Q: What does r2SCAN-D4/SMD//B3LYP-D4 with 12 explicit outer waters give for the reaction [Zn(NH₃)₅]²⁺ + NH₃ ⇌ [Zn(NH₃)₆]²⁺ in aqueous solution (remark: the same calculation in ωB97M-V/SMD missed its lab check; the method's mean absolute error on like measurements is 1.9 log units)?
A: The log10 of the stability constant at 25 °C is -2.0.

Q: What does transition-state theory on r2SCAN+rVV10 give for the reaction Si-N + HF → Si-F + H-N of one molecule with one Si-N bond in hydrogenated amorphous SiCN with 39 atomic percent hydrogen (simulated as Si₃₆N₂₂C₂₈H₅₄) (one typical 1.73 Å Si–N bond, bonded neighbours: 1 H and 3 N for the target Si, 3 Si for the outgoing N, whose back-bonds lie at 100° and 131° to the bond) (remark: not checked against measurements; the glass is a bond-switching model; the attacked bond doesn't fully break; a higher saddle may lie on the way; no tunnelling or back reaction)?
A: The log10 of the attempt frequency in s⁻¹ at 900 °C, including the zero-point energy factor is 12.4.

Task: estimate the HSE06 hybrid DFT result for a lithium-for-gallium substitution (Li_Ga) in beta-Ga₂O₃ (space group C2/m, monoclinic) (Ga site with 4 O ligands, mean bond length 1.84 Å, net spin moment 3 μB when the charge is +1 and 2 μB when it is 0, metastable geometry at charge 0) (remark: the spin is unsure; such values missed their lab check).
Answer: full width at half maximum of the emission band at 0 K for electron capture at charge +1 0.43 eV

Task: estimate the HSE06 ΔSCF on r2SCAN geometries result for an O atom (neighbours In at 2.09 Å (which has 5 O), In at 2.12 Å (6 O), In at 2.17 Å (6 O), In at 2.30 Å (5 O); 2.61 Å from the defect) at interstitial H (charge -1; as H on metal; nearest metals In at 1.9 Å, In at 2.0 Å, In at 2.9 Å, In at 3.1 Å and In at 3.1 Å) in a-In₂O₃ (remark: not checked against measurements; a learned potential made the glass; usually not the lowest form at this charge; without the cell's charged background, about 0.2 eV higher per unit of positive charge).
Answer: XPS chemical shift ΔEb of the O 1s level relative to its mean in the defect-free film 0.09 eV

Q: What does rev-vdW-DF2 give for the reaction Ru(acac)2(CO)2* → Ru(CH3C(O)CHC(CH2)O)(acac)(CO)2* + H* on Ru(0001) precovered with 1.9 acac per nm² (1.59 nm² cell, acac: acetylacetonate)?
A: The dTS(C-H), breaking bond is 1.44 angstrom, the magnitude of the imaginary vibrational wavenumber at the saddle point, slab kept rigid is 898 cm-1, the total net Bader charge of the adsorbed species in the TS geometry is -1.11 e and the ZPE difference between transition state and initial state is -0.11 eV.

Q: What does HISS give for an interstitial oxygen atom (Oᵢ) in beta-Si₃N₄ (overall spin moment 1 μB when the defect charge is +1, 0 μB when it is 0, metastable arrangement when it is 0)?
A: The mass-weighted displacement ΔQ between charge states +1 and 0 is 1.35 amu^½ Å and the ΔR_max between charge states +1 and 0 is 0.18 angstrom.

Q: What does RPBE on rescaled r2SCAN geometries give for a free-standing 1.18 nm thick (001) film of NbAs (space group I41md) (8 atomic layers, unlike faces with the top one Nb-terminated, with 8.3 N atoms/nm² adsorbed in an ordered layer on the top face, 300 K, current along the more conductive in-plane <100> axis) (remark: not checked against measurements)?
A: The ballistic conductance normalised to width is 6.50 G₀/nm, the Sharvin conductance per unit cross section GSh/A is 0.424 ×10¹⁵ S/m², the bulk-normalized ballistic conductance per area is 7.93, the σ/σ_bulk (same constant τ) is 5.96 and the ballistic conductance normalised by that of the bare film for the same transport direction is 1.36.

Task: estimate the B3LYP-D4/C-PCM with no outer waters result for [Sn(C₂H₄O₇P₂)(H₂O)₂]²⁻(aq) (distorted seesaw, singlet, ligand bound by 2 phosphoryl O, protonated at alcohol O; ligand, in any protonation state: 1-hydroxyethane-1,1-diphosphonate).
Answer: maximum harmonic vibrational wavenumber 3798 cm-1

Task: estimate the scalar-relativistic r2SCAN result for a single gas-phase pair of neutral Tc and Tl atoms (best candidate found for the electronic ground state).
Answer: energy of the next electron configuration found above the lowest at 1 Å separation 0.13 eV, energy of the next electron configuration found above the lowest at 1.1 Å separation 0.04 eV, energy of the next electron configuration found above the lowest at 1.2 Å separation 0.06 eV, energy of the next electron configuration found above the lowest at 1.3 Å separation 0.30 eV, energy of the next electron configuration found above the lowest at 1.4 Å separation 0.45 eV and energy of the next electron configuration found above the lowest at 1.5 Å separation 0.30 eV

Task: estimate the HSE06 on r2SCAN geometries result for a Ga atom (neighbours O at 1.83, 1.91, 1.92, 1.99 and 2.16 Å; nearest metal Ga at 2.84 Å; 4.91 Å from the defect) at an O vacancy (charge +1; the missing O was bonded to 2 Ga and 1 Zn; nearest metals Ga at 1.4 Å, Ga at 1.8 Å, Zn at 2.6 Å, Ga at 3.5 Å and Zn at 3.6 Å) in amorphous Ga-Zn-O with Ga:Zn = 2:1 (remark: not checked against measurements; a learned potential made the glass; this method's Ga and In couplings were 30 to 70% too small in two measured radicals; the isotropic part lacks core polarization; this form is never the stable one in HSE06).
Answer: isotropic average Tr(A)/3 of the ⁶⁹Ga hyperfine tensor 12.2 MHz, ⁶⁹Ga hyperfine tensor eigenvalue closest to zero 11.2 MHz, ⁶⁹Ga HFC tensor principal value of intermediate magnitude 11.5 MHz and ⁶⁹Ga HFC tensor principal value of greatest magnitude 14.0 MHz

Q: What does r2SCAN+rVV10 give for free-standing pristine monolayer 1H-WSe2, at 4% biaxial tension?
A: The absolute HOMO level on the vacuum scale is -5.41 eV and the bottom empty electronic level, measured from the vacuum level is -4.29 eV.

Task: estimate the binary-encounter-Bethe (BEB) theory on Hartree-Fock orbitals with an ωB97M-V threshold result for gaseous InMe2Br (name: bromodimethylindium) (remark: not checked against measurements).
Answer: σ_ion (total, electron impact, 70 eV) 14.0 Å², σ_ion (total, electron impact, 100 eV) 13.4 Å², σ_ion (total, electron impact, 200 eV) 10.6 Å², σ_ion (total, electron impact, 500 eV) 6.25 Å² and σ_ion (total, electron impact, 1000 eV) 3.81 Å²

Task: estimate the HSE06 hybrid DFT result for diffusion of the B interstitial or interstitialcy along the Σ19 (331)[1-10] symmetric tilt grain boundary in diamond-cubic Si (charge 0) (remark: not checked against measurements).
Answer: migration energy along [1-10] 1.23 eV, migration energy along [11-6] 1.39 eV, lowest-direction migration energy relative to bulk 0.91 eV and migration barrier in the easiest direction minus the bulk's, plus the segregation energy -0.18 eV

Q: What does r2SCAN meta-GGA give for molybdenum diffusing interstitially in cobalt silicide (CoSi₂) (space group Fm-3m, cubic) (remark: not checked against measurements)?
A: The activation energy for migration in three dimensions is 2.86 eV and the formation energy of the highest transition state for Mo migration, referenced to bulk Mo is 3.19 eV.

Task: estimate the TASK on r2SCAN geometries result for ZnO:Lu (P63mc, [Lu] = 1.2×10²¹ cm⁻³, 2.78% of Zn sites) (periodic dopants in the neutral charge state, lattice vectors of the r2SCAN-relaxed undoped host, spin-orbit effects omitted) (remark: not checked against measurements).
Answer: impurity potential seen by electrons 1.05 eV from EC at a crystal momentum transfer of 0.60 Å⁻¹ (rms matrix element × V_cell) 29 eV Å³

Q: What does HSE06 on r2SCAN geometries give for Sn on Ga's site at the I2 stacking fault on (0001) in GaN (space group P63mc) (charge +1) (remark: not checked against measurements)?
A: The dopant segregation energy at the site closest to the fault plane, taken from the side of the polar fault with the lower dopant energy, negative values meaning segregation is favored is 0.106 eV and the dopant segregation energy at the most favorable site near the fault, taken from the side of the polar fault with the lower dopant energy, negative values meaning segregation is favored is -0.005 eV.